Within r2SCAN+rVV10, a (0001) slab of Li3AgSn [R3m] is found to have a surface energy γ of 0.68 J m⁻². A (10-11) slab of BiRu2O6 [P-31m] was studied in DFT (r2SCAN), where its surface energy γ equals 0.83 J m⁻². Within DFT-PBEsol, a (114) slab of WPd7 [I4/mmm] is found to have a surface energy γ of 1.82 J m⁻². Within DFT (r2SCAN), a (01-15) slab of ZnIn2GeO6 [R3] (remark: may be polar) is found to have a surface energy γ of 1.40 J m⁻².